First-principles data

HSE06@PBE predicts that the (001) tetragonal cesium perrhenate surface [I41/amd] (14.7 Å film) has an electron affinity of 2.7 eV.
rSCAN predicts that LaPtAs [P-6m2] has a density of states within about 0.4 eV of the Fermi level of 0.327 states/eV per atom.